* CuTe2 [Pa-3]: PBEsol+SOC (1/ρ)(dρ/dT) at 300 K 0.34 % per K, electrical resistivity at 77 K 13 micro-ohm cm, 8 nm wire resistivity at 300 K along the best of three axes 89 micro-ohm cm, current-weighted carrier mean free path ℓ (300 K) 3.9 nm, transport relaxation time τtr (Drude model, 300 K) 7.8 fs, Wiedemann–Franz electronic thermal conductivity at 300 K 12 W/(m K)
* half-Heusler HoPdBi, at 300 K: DFT-r2SCAN frequency at which the normalised accumulated lattice thermal conductivity for 100 nm crystallites reaches 50% 67 cm-1, frequency at which the normalised accumulated lattice thermal conductivity for 100 nm crystallites reaches 90% 113 cm-1
* K2CdO2 [Pbcn]: DFT-r2SCAN specific heat at constant volume at 298 K 0.507 J/(g K)
* tetragonal Se4 Sn1 Zn2 [I4̄2m]: r2SCAN+rVV10 and r2SCAN electron Fröhlich coupling constant 0.382, stabilisation energy of the electron polaron 10 meV, electron polaron effective mass 0.19 mₑ, Fröhlich polaron coupling constant for holes 0.768, stabilisation energy of the hole polaron 21 meV, average LO phonon energy 27 meV